Computed values

orthorhombic aluminium arsenate (Cmmm), (100) face, 6.0 Å thick layer | DFT (LDA) | ionisation energy 8.3 eV
monoclinic ordered InTe$_{0.25}$S$_{0.75}$ (Pm), Vac$_{\mathrm{In}}^{0}$ center (site 1 of 4), 32-atom supercell | TM | computed largest gap near E$_F$ 0.774 eV | computed highest occupied to lowest unoccupied eigenvalue gap 0.000 eV
triclinic Ti-Nb-Mo compound TiNb$_2$Mo$_6$ (P$\bar{1}$) | SevenNet-l3i5 (machine-learned potential) | ΔE$_f$ -0.1 eV per atom
hexagonal Zr-Co-In compound Zr$_6$CoIn$_2$ (P$\bar{6}$2m) | DFT-PBEsol | ΔE$_f$ -0.3 eV per atom
TaIr (P4/mmm), neutral Ta-on-Ir antisite, 32-atom cell | vdW-DF-cx | DOS near E$_F$ (about ±0.4 eV) 0.676 states/eV per atom
rhombohedral aluminum hafnium niobium carbide (Al$_4$Hf$_2$NbC$_6$) (R$\bar{3}$m), In$_{\mathrm{Al}}$ center (4-fold site), substituted fraction x = 1/16 | DFT (r2SCAN) | unit-cell parameter a 3.297 Å | unit-cell parameter c 48.95 Å | average distance from the dopant site to its 4 nearest neighbors 2.212 Å | relative change in volume per atom 1.241 %
AuCu3-type YTl3 (Pm-3m), (111) surface, 10.8 Å film | DFT-PBEsol | work function Φ 3.9 eV
infinite-layer CaCuO$_2$, Cd$_{\mathrm{Cu}}$ center, with 12.5% cadmium | MS-PBEl | DOS near E$_F$ (about ±0.4 eV) 0.153 states/eV per atom